Simulation summary

Compound  Space group  System  Theory  Remark  Result
LiNi₂Ge₂  P-3m1  -  r2SCAN  -  mass density 6.75 g/cm^3; energy relative to competing phases 33 meV/atom; cohesive energy E_c 4.01 eV per atom; electronic DOS g(E_F) 0.29 per eV per atom
Ru2TiGe  Fm-3m  -  r2SCAN  -  formation energy E_f of the most favorable swap defect between two different elements 1.57 eV
Ba3Cd2As2S2  R-3m  neutral S vacancy, S-rich  r2SCAN+rVV10  -  formation energy 4.95 eV
Fe₆CoGe  R-3m  -  r2SCAN  -  bulk modulus K 169 GPa
Sn₃SiS₈  C2/m  -  HSE06  -  theoretical smallest direct band-gap energy E_g,dir 1.98 eV; theoretical band gap including spin-orbit coupling 1.93 eV
CdZnPBr  I2₁2₁2₁  -  DD-r2SCANH with spin-orbit coupling  -  bandgap difference (lowest direct − fundamental, DD-r2SCANH) 0.00 eV
KNaLi₄Sb₂  R-3m  (0001) slab  r2SCAN+rVV10  may be polar  surface energy σ 0.55 J/m^2
Ta₂CTe₂  R-3m  -  rev-vdW-DF2  -  mass density 10.76 g/cm^3; energy relative to competing phases 60 meV/atom; electronic DOS g(E_F) 0.21 per eV per atom
Gd₂YMg₂Si₃O₁₁N  I-4  -  HSE06  -  theoretical smallest direct band-gap energy E_g,dir 3.68 eV; theoretical band gap including spin-orbit coupling 3.67 eV
Ga₂SeS  R3m  -  HSE06+D3  -  volume 22.3 Å³ per atom
Ni₂CuAl  I4/mmm  (111) slab, nonmagnetic calculation  r2SCAN  -  WF 4.43 eV
Y₂BiSb  P4/mmm  -  r2SCAN  -  volume 30.8 Å³ per atom
Gd8OsTa7O32  C2  -  r2SCAN  the magnetic order is undecided  magnetic moment 0.06 μ_B/atom
Zr8N9  P-3m1  -  r2SCAN  -  mass density 6.84 g/cm^3; energy relative to competing phases 67 meV/atom; cohesive energy E_c 7.04 eV per atom; electronic DOS g(E_F) 0.24 per eV per atom
Pd₂AlGe  P2₁  -  r2SCAN  -  magnetic moment 0.00 μ_B/atom
Sr₅Bi₂SnO₁₂  P2₁/c  -  r2SCAN  -  E_form -2.25 eV per atom
Rb₂TeBrClF₄  P-1  -  derived from HSE06, and from the study of self-trapping (r2SCAN, with the carrier's self-interaction removed)  -  theoretical band gap E_g less the depth of the STH state 2.32 eV
Al₄W₃N₈  P6₃/mmc  (20-21) slab  r2SCAN  -  surface energy σ 2.11 J/m^2
Ti₃SnN₂  P6₃/mmc  (10-12) slab  r2SCAN  -  surface energy σ 1.30 J/m^2
monoclinic SrAl₂O₄  -  -  r2SCAN  -  mass density 3.56 g/cm^3; energy relative to competing phases -7 meV/atom; cohesive energy E_c 6.23 eV per atom
LiFeO2  P63mc  (10-10) surface  r2SCAN  may be polar  surface energy σ 1.78 J/m^2
Ta₇Nb₁₂N₂₀  P-6m2  -  PBEsol  -  magnetic moment 0.00 μ_B/atom
Ti₂Ir₃Al  C2/m  -  r2SCAN  -  E_form -1.01 eV per atom
NaLiTlMgSbSe4  R3m  (11-20) surface  r2SCAN  perhaps lowered by a distortion  surface energy σ 0.36 J/m^2
HgZnSeS  R3m  -  r2SCAN  -  magnetic moment 0.00 μ_B/atom
GeSiO4  P3121  -  r2SCAN+rVV10  -  magnetic moment 0.00 μ_B/atom
La₄Mg₃W₃O₁₈  C2/m  -  HSE06  -  E_form -2.91 eV per atom
SrTi₃O₇  P2₁/m  -  r2SCAN  -  self-trapping energy E_ST of a hole 0.64 eV; separation between the STH level and the top of the valence band 1.82 eV
Sc2GeN  P63/mmc  (10-10) surface  RPBE  -  adsorption energy of intact N₂ (RPBE) -0.30 eV
Ba₄Sr₃O₂(O₂)₅  I4/mmm  -  HSE06  -  E_form -2.06 eV per atom
Ho₂MgHfO₆  P2₁/c  -  r2SCAN  -  mass density 8.74 g/cm^3
Zr₃Ta₃C  Fd-3m  -  PBEsol  -  mass density 11.05 g/cm^3; energy relative to competing phases 100 meV/atom; electronic DOS g(E_F) 1.26 per eV per atom